DFT results

At the optB88-vdW//r²SCAN+rVV10 level, the reaction Hf(NMe2)4 → HfC8H24N4(H)* (in which the surface's O-H bond parts, with what it took from the surface in brackets; Hf(NMe2)4 = tetrakis(dimethylamido)hafnium) at a full inhibitor layer of butyl(dimethylamino)dimethylsilane (bound by SiMe2(nBu)(NMe2) + H* → SiC6H15* + C2H7N; 2.5 per nm²) on amorphous HfO₂ surface with an OH density of 6.7 nm⁻² (1.19 nm² periodic slab model) (remark: not checked against measurements; a product has no bond to the surface, and might desorb; one patch of a glass that a learned potential made) shows a final-state energy with products adsorbed, relative to reactants at infinite separation of -0.44 eV.